Simulation summary

amorphous Al43Si34Y23 oxide was studied in r2SCAN+rVV10 (remark: a learned potential made the glass; this method failed its lab check; its conductivities tend to be low), where its Allen-Feldman thermal conductivity (100 K) equals 0.436 W/(m K), its Allen-Feldman thermal conductivity (150 K) equals 0.627 W/(m K), its Allen-Feldman thermal conductivity (200 K) equals 0.765 W/(m K), its Allen-Feldman thermal conductivity (250 K) equals 0.864 W/(m K), its Allen-Feldman thermal conductivity (400 K) equals 1.03 W/(m K) and its Allen-Feldman thermal conductivity (500 K) equals 1.09 W/(m K).
Zr<sub>34.1</sub>Sc<sub>5.1</sub>O<sub>31</sub>N<sub>29.8</sub> glass was studied in r2SCAN+rVV10 (remark: a learned potential made the glass; this method failed its lab check; its conductivities tend to be low), where its Allen-Feldman thermal conductivity (600 K) equals 1.14 W/(m K).
amorphous Hf94Nb6 oxide was studied in r2SCAN+rVV10 (remark: a learned potential made the glass; this method failed its lab check; its conductivities tend to be low), where its Allen-Feldman thermal conductivity (100 K) equals 0.422 W/(m K), its Allen-Feldman thermal conductivity (150 K) equals 0.588 W/(m K), its Allen-Feldman thermal conductivity (200 K) equals 0.717 W/(m K), its Allen-Feldman thermal conductivity (250 K) equals 0.811 W/(m K), its Allen-Feldman thermal conductivity (400 K) equals 0.965 W/(m K) and its Allen-Feldman thermal conductivity (500 K) equals 1.01 W/(m K).
Within r2SCAN+rVV10, InAgAsSe glass (atomic ratio In:Ag:As:Se = 14:9:5:72) (remark: a learned potential made the glass; this method failed its lab check; its conductivities tend to be low) is found to have a Allen-Feldman thermal conductivity (100 K) of 0.154 W/(m K), a Allen-Feldman thermal conductivity (150 K) of 0.161 W/(m K), a Allen-Feldman thermal conductivity (200 K) of 0.165 W/(m K), a Allen-Feldman thermal conductivity (250 K) of 0.166 W/(m K), a Allen-Feldman thermal conductivity (400 K) of 0.168 W/(m K) and a Allen-Feldman thermal conductivity (500 K) of 0.168 W/(m K).